harmonic transition-state theory on RPBE//rev-vdW-DF2 run on step 1,3-cyclohexadiene* → cyclo[CH₂CHCHCHCHCH]* + H* on Ir(111) bearing a precoverage of 2.9 CH₂CHCH₂ per nm², 1.03 nm² cell, chd: 1,3-cyclohexadiene (remark: the layer rearranges into a higher form than its reference, and a lower one may exist; any barrier to entering the layer is left out; may be too fast, as any rise to the separated fragments isn't counted) finished: log10 of the reactive sticking coefficient at 300 °C, neglecting site blocking by the layer = -19.1
harmonic transition-state theory on optB88-vdW//rev-vdW-DF2 run on the reaction CH3OH* → CH2OH* + H* on Ru(0001) precovered with 9.8 CO per nm², 1.02 nm² cell (remark: the same calculation in rev-vdW-DF2 missed its lab check on clean surfaces' barriers; any barrier to entering the layer is left out) finished: log10 of the reactive sticking coefficient at 300 °C, neglecting site blocking by the layer = -5.6
harmonic transition-state theory on RPBE//rev-vdW-DF2 run on the reaction CH3CH2OH* → CH3CHOH* + H* on Mo(110) precovered with 2.3 (Cp) per nm², 1.75 nm² cell (remark: any barrier to entering the layer is left out) finished: log10 of the reactive sticking coefficient at 300 °C, neglecting site blocking by the layer = -15.8
harmonic transition-state theory on optB88-vdW//rev-vdW-DF2 run on loss of one H atom from adsorbed (CH₃)₂NNH₂ to the Rh(111) surface, leaving CH₃N(CH₂)NH₂* and H*, at a PF₃ precoverage of 3.0 per nm², slab cell with a surface area of 1.01 nm² (remark: the same calculation in rev-vdW-DF2 missed its lab check on clean surfaces' barriers; the barrier may be too high, as the path starts above the reactants' lowest state; the layer rearranges into a higher form than its reference, and a lower one may exist; any barrier to entering the layer is left out; may be too fast, as any rise to the separated fragments isn't counted) finished: log10 of the reactive sticking coefficient at 300 °C, neglecting site blocking by the layer = 0.0
harmonic transition-state theory on RPBE//rev-vdW-DF2 run on reaction Co(tmeda)Cl2* → CoCl2* + tmeda* on Co/Si-terminated CoSi(100) precovered with 6.4 Cl per nm², 1.56 nm² cell, tmeda: tetramethylethylenediamine (remark: the barrier may be far too high, as the path may not begin at the reactant's lowest pose; any barrier to entering the layer is left out; only an estimate, as no saddle converged; may be too fast, as any rise to the separated fragments isn't counted) finished: log10 of the reactive sticking coefficient at 300 °C, neglecting site blocking by the layer = -25.0